Computed values

Formula & Space group & Method & Single-crystal elastic constant C11 [GPa] & Single-crystal elastic constant C12 [GPa] & Single-crystal elastic constant C13 [GPa] & Single-crystal elastic constant C33 [GPa] & Single-crystal elastic constant C44 [GPa] & Γ-point frequency of the computational cell's topmost phonon branch [cm^-1] \\
\hline
cuprous aluminate (CuAlO$_2$) & I$\bar{4}$2d & MACE-MPA-0 (machine-learned potential) & 135.8 & 147.4 & 115.7 & 177.8 & 50.86 & 749.3 \\